Simulation summary

monoclinic SnBr4·5H2O (#15) | r²SCAN+rVV10 | single-crystal elastic constant C46 -1.7 GPa
hexagonal Ca3MnGa3Ge2 (#189) | r²SCAN | average volume of calcium atoms by Bader partitioning 13.8 Å^3 | average volume of manganese atoms by Bader partitioning 19.0 Å^3 | average volume of gallium atoms by Bader partitioning 22.7 Å^3 | average volume of germanium atoms by Bader partitioning 29.1 Å^3
orthorhombic AuGaS2 (#43) | r²SCAN | 5d-projected electron count per Au site in the occupied bands 9.6 | Au 5d-band center vs. VBM (occupied states) -2.60 eV | 4s-projected electron count per Ga site in the occupied bands 1.0 | Ga 4s-band center vs. VBM (occupied states) -7.73 eV | 4p-projected electron count per Ga site in the occupied bands 1.7 | 3p-projected electron count per S site in the occupied bands 4.6
LaYAgZn (P4mm) | r²SCAN | minimum yttrium–zinc bond distance d_min 3.07 angstrom | minimum yttrium–silver bond distance d_min 3.09 angstrom | minimum lanthanum–zinc bond distance d_min 3.26 angstrom
Y2InGa2 (P4/mbm) | r²SCAN | 4d-projected electron count per Y site in the occupied bands 2.0 | yttrium 4d band centre (filled states only, Fermi level at zero) -1.88 eV | 5s-projected electron count per In site in the occupied bands 1.0 | indium 5s band centre (filled states only, Fermi level at zero) -5.99 eV | 5p-projected electron count per In site in the occupied bands 2.2 | indium 5p band centre (filled states only, Fermi level at zero) -2.63 eV
Hf3Zr3RhSb2 (P-62m) | r²SCAN | modulus of rigidity 72.5 GPa | elastic modulus (E) 183 GPa | Poisson's ratio 0.26 | theoretical density 9.96 g/cm3 | bulk modulus B 129 GPa | universal anisotropic index 0.14
triclinic CaGd4O7 (#2) | r²SCAN | enthalpy of formation -3.60 eV/atom
triclinic S2BrCl (#1) | r²SCAN+rVV10 | hole mass 14° off [1−11] 1.6 m_e | hole mass 7° off [110] 4.2 m_e | hole mass 24° off [1−1−1] 9.7 m_e
CaMgSb (I4/mmm) | r²SCAN+rVV10 (remark: metallic, and in good metals electrons carry most of the heat) | B/G ratio 1.42 | longitudinal wave speed cL 4.87 km s⁻¹ | transverse sound velocity 2.93 km s⁻¹ | average speed of sound 3.24 km s⁻¹ | θD 324 K | minimum phonon thermal conductivity 0.67 W/(m K)
orthorhombic K2EuI4 (#55) | r²SCAN+rVV10 | 3p-projected electron count per K site in the occupied bands 6.0 | K 3p-band center vs. VBM (occupied states) -15.25 eV | 5d-projected electron count per Eu site in the occupied bands 1.2 | 4f-projected electron count per Eu site in the occupied bands 7.0 | Eu 4f-band center vs. VBM (occupied states) -0.05 eV | 5p-projected electron count per I site in the occupied bands 5.5
orthorhombic RbLiThO3 (#63) | r²SCAN shifted to the HSE06 gap | photon energy hν at the 1 per micron onset of direct absorption 5.72 eV | calculated absorption onset relative to the band gap 0.45 eV | photon energy hν at the 10 per micron onset of direct absorption 6.39 eV | direct optical absorption coefficient α at λ = 589 nm 0.00 per μm | photovoltaic efficiency limit of a 0.5 μm film from direct optical transitions 0.0 %
FrDyTe4 (P4/nbm) | r²SCAN+rVV10 | splitting of the top two valence bands 0.77 eV
cubic NaAu3HfTe4 (#215) | r²SCAN+rVV10 | conduction-band effective mass 0.16 m_e
Na3AlP3O9N (P213) | r²SCAN | minimum phosphorus–oxygen bond distance d_min 1.50 angstrom | minimum phosphorus–nitrogen bond distance d_min 1.71 angstrom | minimum aluminum–oxygen bond distance d_min 1.89 angstrom | minimum sodium–oxygen bond distance d_min 2.32 angstrom
orthorhombic Ag2MnSbS4 (#31) | r²SCAN | μ_Mn 3.93 Bohr magnetons | μ_Sb -0.05 Bohr magnetons
triclinic Tl2(HF2)2F (#2) | r²SCAN | enthalpy of formation -1.82 eV/atom